[PBEsol] orthorhombic Cu2GeSe3 (space group Imm2, orthorhombic), chlorine substitutional on selenium (next to 3 Cu and 1 Ge), 1 of 15 replaced (remark: doubtful: it relaxed to a cell whose proportions differ from the given one's by over 8%): DOS near EF (about ±0.4 eV) = 0.279 states/eV per atom